Formula, Symmetry, System, Functional, Computed smallest valence-to-conduction band gap at the same k-point [eV]
Ge3Si2C(100) slab, "I-4m2, #119", "3.7 Å film, hydrogen-capped", vdW-DF3-opt2, 0.901
Hf3TiS5Se3, Cm, "sheet, 1 layer", LDA, 0.439
LiSeAsS(010) slab, "Cm, #8", 5.3 Å film, GGA-PBEsol, 1.187
MgZn4Se5, I-4, "(100) surface, 4.5 Å film", HSEsol, 3.146